{"compound": "V2TaMoC4 (vanadium tantalum molybdenum carbide)", "space_group": "C2/m", "method": "DFT-PBEsol", "cell parameter a [Å]": 9.943, "b [Å]": 3.011, "unit cell dimension c [Å]": 5.254, "ρ_calc [g/cm³]": 9.149, "mean nearest-neighbour distance [Å]": 2.081, "angle between the a and c axes of the conventional cell [degrees]": 99.92}
{"compound": "Hf2CN", "space_group": "C2/m", "system": "oxygen substitutional on nitrogen (ON) (site 1 of 2), 12.5% O doping", "method": "DFT-PBE", "cell parameter a [Å]": 12.31, "b [Å]": 3.211, "unit cell dimension c [Å]": 11.09, "mean distance between the dopant and its 6 nearest neighbours [Å]": 2.350, "relative change in mean atomic volume [%]": 0.104}